tetragonal Tl2Li2SeTe (#99) by GGA-PBEsol (remark: doubtful: two programs disagree under PBEsol) → hole mass (harmonic mean over directions) 0.483 m_e
trigonal RbLiSnF6 (#149) by HSE06 (remark: doubtful) → hole mass (harmonic mean over directions) 6.432 m_e
rhombohedral Al4Si3GeO14 (#166) by GGA-PBEsol → hole mass (harmonic mean over directions) 1.234 m_e, median energy of the optical transitions 11.33 eV
tetragonal AgGa4AlSe8 (#111) by MS2 → hole mass (harmonic mean over directions) 0.934 m_e
BiAlCl6 (R-3) by TASK (remark: doubtful) → hole mass (harmonic mean over directions) 1.602 m_e
monoclinic PbHfSiO5 (#15), constrained to the CaHfSiO5 lattice by TASK → hole mass (harmonic mean over directions) 1.101 m_e
orthorhombic MgHgTe2 (#31), +0.75% [010] uniaxial strain by PBEsol+D3 → hole mass (harmonic mean over directions) 0.179 m_e
orthorhombic Cs4Ag2PAs (#38), (100) plane strained biaxially by -1.6% by r²SCAN → hole mass (harmonic mean over directions) 1.062 m_e, energy relative to the unstrained cell 2.215 meV/atom, mean in-plane stress, positive in tension -0.595 GPa
tetragonal AgAl3As2Se2 (#115) by r2SCAN+D4 → hole mass (harmonic mean over directions) 0.420 m_e
C5FeO5 (C2/c), at 1 GPa by LAK (remark: doubtful) → hole mass (harmonic mean over directions) 5.838 m_e
orthorhombic CsAuHgS2 (#67) by WC → hole mass (harmonic mean over directions) 0.557 m_e
rhombohedral NaFeF6 (#148) by HSE06 → hole mass (harmonic mean over directions) 4.225 m_e, largest spin moment on one atom 2.758 μB
trigonal Ge2CdS2Te (#164) by TASK → hole mass (harmonic mean over directions) 0.876 m_e
monoclinic K4AuCuAsP (#8), at 3 GPa by r²SCAN (remark: doubtful) → hole mass (harmonic mean over directions) 2.375 m_e
tetragonal Sr4PBiSe (#107) by vdW-DF-cx (remark: doubtful: the gap is so narrow that the bands may be inverted) → hole mass (harmonic mean over directions) 0.469 m_e
monoclinic C2H8BrN (#12) by r2SCAN+D4 → hole mass (harmonic mean over directions) 1.978 m_e
Cd2Pb3SnS6 (P3m1) by GGA-PBEsol → hole mass (harmonic mean over directions) 0.239 m_e, shear modulus (Hill average) 29.34 GPa, Young's modulus (Hill average) 76.85 GPa, elastic constant C11 101.8 GPa, elastic constant C12 47.55 GPa
monoclinic KSbF4 (#5) by HSE06 (remark: doubtful) → hole mass (harmonic mean over directions) 3.917 m_e
C6H5BrN2 (P-1), at 2 GPa by optPBE-vdW (remark: doubtful) → hole mass (harmonic mean over directions) 3.163 m_e
CdSn2O3 (P4mm) by rev-vdW-DF2 (remark: doubtful: the gap is so narrow that the bands may be inverted) → hole mass (harmonic mean over directions) 0.800 m_e
CsSbH (C2/m) by SCAN → hole mass (harmonic mean over directions) 0.475 m_e
tetragonal Li5PS (#123) by vdW-DF3-opt2 → hole mass (harmonic mean over directions) 0.446 m_e
Ag2MgGeS2Se2 (Fmm2) by r²SCAN (remark: doubtful) → hole mass (harmonic mean over directions) 0.395 m_e
orthorhombic fluorine (#69), at 4 GPa by r2SCAN+D3(BJ) (remark: doubtful) → hole mass (harmonic mean over directions) 2.256 m_e
orthorhombic Ba2ZnS3 (#62), (001) plane strained biaxially by +1.6% by GGA-PBEsol → hole mass (harmonic mean over directions) 0.697 m_e, energy relative to the unstrained cell 3.312 meV/atom, mean in-plane stress, positive in tension 1.259 GPa
monoclinic potassium fluoroselenite (#11) by r²SCAN → hole mass (harmonic mean over directions) 3.001 m_e
hexagonal GeHBr3 (#173) by LDA → hole mass (harmonic mean over directions) 2.107 m_e
GeSi2O6 (C222) by r²SCAN (remark: doubtful) → hole mass (harmonic mean over directions) 3.001 m_e
CaPtO3 (Cmcm), +1.5% shear strain between [100] and [010] by GGA-PBEsol (remark: doubtful) → hole mass (harmonic mean over directions) 1.982 m_e
rhombohedral MgZn4Se2Te3 (#160) by r²SCAN → hole mass (harmonic mean over directions) 0.302 m_e
monoclinic BaTiS4 (#15) by WC (remark: doubtful) → hole mass (harmonic mean over directions) 1.083 m_e
beta-beryllium oxide, (100) plane strained biaxially by +2% by GGA-PBEsol → hole mass (harmonic mean over directions) 1.934 m_e, median energy of the optical transitions 13.45 eV, energy relative to the unstrained cell 6.993 meV/atom, mean in-plane stress, positive in tension 7.981 GPa